{"formula": "decomposition of NH3* into NH2* and H* over the Mo/Si-terminated (110) facet of MoSi2 in its tetragonal phase", "xc": "harmonic transition-state theory on r2SCAN+rVV10//rev-vdW-DF2", "remark": "the same calculation in rev-vdW-DF2 missed its lab check on barriers", "log10(kf/s⁻¹) at 200 °C": -3.1, "log10(kf/s⁻¹) at 300 °C": -0.3, "log10(kf/s⁻¹) at 400 °C": 1.6, "log10 of the reverse rate constant in s⁻¹ at 300 °C, per site at unit coverages": 0.1, "log10 γ at 300 °C, γ = reaction probability per gas-surface collision": -5.5}
{"formula": "formation of cyclo[C(CCH3)CCCHCH]* and H* from cyclo[C(CCH3)CCHCHCH]* on the NiSi(111) facet with Ni/Si termination", "xc": "harmonic transition-state theory on r2SCAN+rVV10//rev-vdW-DF2", "remark": "the same calculation in rev-vdW-DF2 missed its lab check on barriers", "log10(kf/s⁻¹) at 200 °C": 6.9, "log10(kf/s⁻¹) at 300 °C": 7.9, "log10(kf/s⁻¹) at 400 °C": 8.7, "log10 of the reverse rate constant in s⁻¹ at 300 °C, per site at unit coverages": 1.3}
{"formula": "the reaction SiI2CH2CHCH2* → CH2CHCH2* + SiI2* on Si-terminated PtSi(011) (axes b < a < c)", "xc": "harmonic transition-state theory on r2SCAN+rVV10//rev-vdW-DF2", "remark": "the same calculation in rev-vdW-DF2 missed its lab check on barriers; a lower path, on which other bonds change too, may exist", "log10(kf/s⁻¹) at 200 °C": -1.8, "log10(kf/s⁻¹) at 300 °C": 1.1, "log10(kf/s⁻¹) at 400 °C": 3.1, "log10 of the reverse rate constant in s⁻¹ at 300 °C, per site at unit coverages": 4.5}
{"formula": "dissociation of adsorbed SiH2I into SiH2* and I* on Si-terminated C54 TiSi2(111)", "xc": "harmonic transition-state theory on RPBE//rev-vdW-DF2", "log10(kf/s⁻¹) at 200 °C": 11.9, "log10(kf/s⁻¹) at 300 °C": 11.9, "log10(kf/s⁻¹) at 400 °C": 12.0, "log10 of the reverse rate constant in s⁻¹ at 300 °C, per site at unit coverages": 10.7}
{"formula": "the reaction CH3C(CH3)N* → CH3C(CH2)N* + H* on Co/Si-terminated CoSi(100)", "xc": "harmonic transition-state theory on rev-vdW-DF2", "remark": "this method missed its lab check on barriers", "log10(kf/s⁻¹) at 200 °C": 2.7, "log10(kf/s⁻¹) at 300 °C": 4.3, "log10(kf/s⁻¹) at 400 °C": 5.5, "log10 of the reverse rate constant in s⁻¹ at 300 °C, per site at unit coverages": 9.3}
{"formula": "reaction AlH3(N(CH3)3)* → AlH2(N(CH3)3)* + H* on Al-terminated RuAl(100) precovered with 22.3 Ru per nm²", "case": "1.07 nm² of surface per periodic cell", "xc": "harmonic transition-state theory on rev-vdW-DF2", "remark": "this method missed its lab check on clean surfaces' barriers; a bond is so stretched that an adsorbate may be little more than its pieces; the program warned about an electronic state; a pose with a barely broken bond is lower; an adsorbed state may be short-lived; it may split as it lands; the layer is metastable; may be too fast, as any rise to the separated fragments isn't counted", "log10(kf/s⁻¹) at 200 °C": 12.2, "log10(kf/s⁻¹) at 300 °C": 12.3, "log10(kf/s⁻¹) at 400 °C": 12.5}
{"formula": "loss of one H atom from adsorbed C2H5 to the Ru(0001) surface, leaving C2H4* and H*", "xc": "harmonic transition-state theory on optB88-vdW//rev-vdW-DF2", "remark": "the same calculation in rev-vdW-DF2 missed its lab check on barriers", "log10(kf/s⁻¹) at 200 °C": 10.4, "log10(kf/s⁻¹) at 300 °C": 10.8, "log10(kf/s⁻¹) at 400 °C": 11.1, "log10 of the reverse rate constant in s⁻¹ at 300 °C, per site at unit coverages": 7.3}
{"formula": "Cl atom transfer from adsorbed SiBr3Cl to the Si-terminated TaSi2(10-12) surface, leaving SiBr3*", "xc": "harmonic transition-state theory on optB88-vdW//rev-vdW-DF2", "remark": "the same calculation in rev-vdW-DF2 missed its lab check on barriers; only an estimate, as no saddle converged", "log10(kf/s⁻¹) at 200 °C": 5.3, "log10(kf/s⁻¹) at 300 °C": 6.5, "log10(kf/s⁻¹) at 400 °C": 7.4, "log10 of the reverse rate constant in s⁻¹ at 300 °C, per site at unit coverages": -3.3, "log10 γ at 300 °C, γ = reaction probability per gas-surface collision": -5.3}
{"formula": "elementary step CH2C(O)CHCCH* + * → CH2C(O)CHC* + CH* on Mo(110)", "xc": "harmonic transition-state theory on r2SCAN+rVV10//rev-vdW-DF2", "remark": "the same calculation in rev-vdW-DF2 missed its lab check on barriers", "log10(kf/s⁻¹) at 200 °C": 4.8, "log10(kf/s⁻¹) at 300 °C": 6.3, "log10(kf/s⁻¹) at 400 °C": 7.4, "log10 of the reverse rate constant in s⁻¹ at 300 °C, per site at unit coverages": 1.6}
{"formula": "H2* -> 2 H* on Al-terminated Al3Ti(110)", "xc": "harmonic transition-state theory on RPBE//rev-vdW-DF2", "remark": "DFT didn't follow the whole path", "log10(kf/s⁻¹) at 200 °C": 4.3, "log10(kf/s⁻¹) at 300 °C": 5.3, "log10(kf/s⁻¹) at 400 °C": 6.0, "log10 of the reverse rate constant in s⁻¹ at 300 °C, per site at unit coverages": 9.1, "log10 γ at 300 °C, γ = reaction probability per gas-surface collision": -6.5}
{"formula": "formation of cyclo[C(CH2CH3)CH2CH2CHCH]* and H* from cyclo[C(CH2CH3)CH2CH2CH2CH]* on the CoAl(110) facet with Al/Co termination", "xc": "harmonic transition-state theory on optB88-vdW//rev-vdW-DF2", "remark": "the same calculation in rev-vdW-DF2 missed its lab check on barriers", "log10(kf/s⁻¹) at 200 °C": 10.9, "log10(kf/s⁻¹) at 300 °C": 11.2, "log10(kf/s⁻¹) at 400 °C": 11.5, "log10 of the reverse rate constant in s⁻¹ at 300 °C, per site at unit coverages": 6.4, "log10 γ at 300 °C, γ = reaction probability per gas-surface collision": 0.0}
{"formula": "dissociation step CCHCHCHCC(ad) → CHCHCHCC(ad) + C(ad) on β-Mo2N(001) with mixed Mo/N termination", "xc": "harmonic transition-state theory on r2SCAN+rVV10//rev-vdW-DF2", "remark": "the same calculation in rev-vdW-DF2 missed its lab check on barriers", "log10(kf/s⁻¹) at 200 °C": 4.4, "log10(kf/s⁻¹) at 300 °C": 5.8, "log10(kf/s⁻¹) at 400 °C": 6.8, "log10 of the reverse rate constant in s⁻¹ at 300 °C, per site at unit coverages": -1.0}
{"formula": "reaction Ti(CH3CH(CH3)O)* → Ti(CH3C(CH3)O)* + H* on Al-terminated γ-TiAl(110)", "xc": "harmonic transition-state theory on RPBE//rev-vdW-DF2", "remark": "the barrier may be too low, as DFT didn't follow the whole path", "log10(kf/s⁻¹) at 200 °C": 4.4, "log10(kf/s⁻¹) at 300 °C": 5.9, "log10(kf/s⁻¹) at 400 °C": 6.9}
{"formula": "CH3NC(CH3)NCHO* + O* -> CH3NC(CH3)NCO* + OH* on Cu (111)", "xc": "harmonic transition-state theory on r2SCAN+rVV10//rev-vdW-DF2", "remark": "the same calculation in rev-vdW-DF2 missed its lab check on barriers", "log10 of the site-normalized forward rate constant in s⁻¹ at unit coverages, 200 °C": -0.3, "log10 of the site-normalized forward rate constant in s⁻¹ at unit coverages, 300 °C": 2.0, "log10 of the site-normalized forward rate constant in s⁻¹ at unit coverages, 400 °C": 3.7, "log10 of the reverse rate constant in s⁻¹ at 300 °C, per site at unit coverages": 2.0}
{"formula": "CH3N(CH3)CCH* → N(CH3)2* + CHC* on Al/Ni-terminated NiAl(110)", "xc": "harmonic transition-state theory on RPBE//rev-vdW-DF2", "log10(kf/s⁻¹) at 200 °C": 4.4, "log10(kf/s⁻¹) at 300 °C": 5.9, "log10(kf/s⁻¹) at 400 °C": 7.0, "log10 of the reverse rate constant in s⁻¹ at 300 °C, per site at unit coverages": 11.0, "log10 γ at 300 °C, γ = reaction probability per gas-surface collision": -0.9}
{"formula": "reaction AlCpCl* → AlCl* + (Cp)* on Al-terminated Al3Ta(110)", "xc": "harmonic transition-state theory on r2SCAN+rVV10//rev-vdW-DF2", "remark": "the same calculation in rev-vdW-DF2 missed its lab check on barriers", "log10(kf/s⁻¹) at 200 °C": 4.4, "log10(kf/s⁻¹) at 300 °C": 5.9, "log10(kf/s⁻¹) at 400 °C": 6.9, "log10 of the reverse rate constant in s⁻¹ at 300 °C, per site at unit coverages": 10.9}
{"formula": "CH3C(O)O* + O* -> CH2C(O)O* + OH* on Co (0001)", "xc": "harmonic transition-state theory on RPBE//rev-vdW-DF2", "log10 of the site-normalized forward rate constant in s⁻¹ at unit coverages, 200 °C": -5.3, "log10 of the site-normalized forward rate constant in s⁻¹ at unit coverages, 300 °C": -2.4, "log10 of the site-normalized forward rate constant in s⁻¹ at unit coverages, 400 °C": -0.3, "log10 of the reverse rate constant in s⁻¹ at 300 °C, per site at unit coverages": 9.7}
{"formula": "CH3CH2C(O)CHCHCHCH* + O* -> CH3CHC(O)CHCHCHCH* + OH* on Ir (111)", "xc": "harmonic transition-state theory on RPBE//rev-vdW-DF2", "remark": "the barrier may be too low, as DFT didn't follow the whole path", "log10 of the site-normalized forward rate constant in s⁻¹ at unit coverages, 200 °C": 2.9, "log10 of the site-normalized forward rate constant in s⁻¹ at unit coverages, 300 °C": 4.6, "log10 of the site-normalized forward rate constant in s⁻¹ at unit coverages, 400 °C": 5.8, "log10 of the reverse rate constant in s⁻¹ at 300 °C, per site at unit coverages": 7.0}
{"formula": "Al(N(CH3)2)F* → AlF* + N(CH3)2* on the Al/Ir-terminated IrAl(110) surface", "xc": "harmonic transition-state theory on RPBE//rev-vdW-DF2", "log10(kf/s⁻¹) at 200 °C": 3.1, "log10(kf/s⁻¹) at 300 °C": 4.7, "log10(kf/s⁻¹) at 400 °C": 5.9, "log10 of the reverse rate constant in s⁻¹ at 300 °C, per site at unit coverages": 9.9}
{"formula": "decomposition of the HF adsorbate to F and H adatoms on rhodium (211)", "xc": "harmonic transition-state theory on rev-vdW-DF2", "remark": "this method missed its lab check on barriers", "log10(kf/s⁻¹) at 200 °C": 9.8, "log10(kf/s⁻¹) at 300 °C": 10.3, "log10(kf/s⁻¹) at 400 °C": 10.6, "log10 of the reverse rate constant in s⁻¹ at 300 °C, per site at unit coverages": 5.2, "log10 γ at 300 °C, γ = reaction probability per gas-surface collision": -1.1}
{"formula": "H atom transfer from adsorbed SiH2I2 to the Si-terminated CoSi2(111) surface, leaving SiHI2*", "xc": "harmonic transition-state theory on rev-vdW-DF2", "remark": "this method missed its lab check on barriers; the saddle is mainly another motion than the bond's breaking", "log10(kf/s⁻¹) at 200 °C": 9.1, "log10(kf/s⁻¹) at 300 °C": 9.6, "log10(kf/s⁻¹) at 400 °C": 10.0, "log10 of the reverse rate constant in s⁻¹ at 300 °C, per site at unit coverages": -0.5, "log10 γ at 300 °C, γ = reaction probability per gas-surface collision": -2.9}
{"formula": "loss of SiH from adsorbed cyclo[C(CH2CH3)(SiH)CHCHCHCH] to give EtCp(ads) and SiH(ads) on IrSi(011) terminated by silicon (cell setting b < a < c)", "xc": "harmonic transition-state theory on rev-vdW-DF2", "remark": "this method missed its lab check on barriers; no saddle, as the path falls straight to the products", "log10(kf/s⁻¹) at 200 °C": 7.6, "log10(kf/s⁻¹) at 300 °C": 8.5, "log10(kf/s⁻¹) at 400 °C": 9.2, "log10 of the reverse rate constant in s⁻¹ at 300 °C, per site at unit coverages": 9.3}
{"formula": "WF6* + SiCl3* → WF5* + SiCl3F* on tetragonal WSi2(112) (Si termination)", "xc": "harmonic transition-state theory on rev-vdW-DF2", "remark": "this method missed its lab check on barriers; a much lower path may exist; further bonds break past the saddle", "log10 of the site-normalized forward rate constant in s⁻¹ at unit coverages, 200 °C": -5.5, "log10 of the site-normalized forward rate constant in s⁻¹ at unit coverages, 300 °C": -2.4, "log10 of the site-normalized forward rate constant in s⁻¹ at unit coverages, 400 °C": -0.2, "log10 of the reverse rate constant in s⁻¹ at 300 °C, per site at unit coverages": -1.8}
{"formula": "reaction Ti(CH3CH(CH3)O)2(NH)* → Ti(CH3CH(CH3)OH)(CH3CH(CH3)O)N* on N/Ti-terminated TiN(100)", "xc": "harmonic transition-state theory on rev-vdW-DF2", "remark": "this method missed its lab check on barriers", "log10(kf/s⁻¹) at 200 °C": -7.3, "log10(kf/s⁻¹) at 300 °C": -3.9, "log10(kf/s⁻¹) at 400 °C": -1.5, "log10(k_−1/s⁻¹), reverse step, T = 300 °C": 10.8}
{"formula": "the reaction CH3C* → CH3* + C* on Si-terminated TiSi(210) (axes b < c < a)", "xc": "harmonic transition-state theory on RPBE//rev-vdW-DF2", "log10(kf/s⁻¹) at 200 °C": -7.9, "log10(kf/s⁻¹) at 300 °C": -4.1, "log10(kf/s⁻¹) at 400 °C": -1.4}
{"formula": "HfCl4* dissociation to HfCl3* + Cl* on the HfN(100) surface exposing both Hf and N", "xc": "harmonic transition-state theory on optB88-vdW//rev-vdW-DF2", "remark": "the same calculation in rev-vdW-DF2 missed its lab check on barriers; the program warned about an electronic state", "log10(kf/s⁻¹) at 200 °C": 0.6, "log10(kf/s⁻¹) at 300 °C": 2.8, "log10(kf/s⁻¹) at 400 °C": 4.4, "log10 of the reverse rate constant in s⁻¹ at 300 °C, per site at unit coverages": 8.5, "log10 γ at 300 °C, γ = reaction probability per gas-surface collision": 0.0}
{"formula": "CH3CH(CH3)NC(CH3)NC(CH3)CH3_ad → CH3CH(CH3)NC(CH3)NC(CH2)CH3_ad + H_ad on δ-Ni2Si (100) (Ni-terminated, axes b < a < c)", "xc": "harmonic transition-state theory on r2SCAN+rVV10//rev-vdW-DF2", "remark": "the same calculation in rev-vdW-DF2 missed its lab check on barriers", "log10(kf/s⁻¹) at 200 °C": 7.3, "log10(kf/s⁻¹) at 300 °C": 8.2, "log10(kf/s⁻¹) at 400 °C": 8.9, "log10 of the reverse rate constant in s⁻¹ at 300 °C, per site at unit coverages": 6.8, "log10 γ at 300 °C, γ = reaction probability per gas-surface collision": 0.0}
{"formula": "CH3CC* + O* -> CH2CC* + OH* on W (110)", "xc": "harmonic transition-state theory on rev-vdW-DF2", "remark": "this method missed its lab check on barriers", "log10 of the site-normalized forward rate constant in s⁻¹ at unit coverages, 200 °C": -4.3, "log10 of the site-normalized forward rate constant in s⁻¹ at unit coverages, 300 °C": -1.3, "log10 of the site-normalized forward rate constant in s⁻¹ at unit coverages, 400 °C": 0.8, "log10 of the reverse rate constant in s⁻¹ at 300 °C, per site at unit coverages": 10.8}
{"formula": "*CH2CC → *CHCC + *H on theta-CuAl2(001) (Al-terminated)", "xc": "harmonic transition-state theory on optB88-vdW//rev-vdW-DF2", "remark": "the same calculation in rev-vdW-DF2 missed its lab check on barriers; the surface itself rearranges", "log10(kf/s⁻¹) at 200 °C": -1.9, "log10(kf/s⁻¹) at 300 °C": 0.8, "log10(kf/s⁻¹) at 400 °C": 2.8, "log10 of the reverse rate constant in s⁻¹ at 300 °C, per site at unit coverages": 4.2}